DFT results

| Compound | Space group | Theory | Result |
|---|---|---|---|
| cubic hafnium molybdate | P213, No. 198 | hybrid DFT (HSE06) | calculated bandgap energy 5.0 eV |
| GaAl6Sb7 | R3m | DFT (r2SCAN) | bulk modulus B0 55 GPa |
| vaterite calcium carbonate (C2 model) | - | DFT (r2SCAN) | magnetic moment per atom 0.0 μB per atom |
| Cu2ZnSiSe2S2 | C2, No. 5 | DFT (r2SCAN) | atomic volume 19 A^3/atom |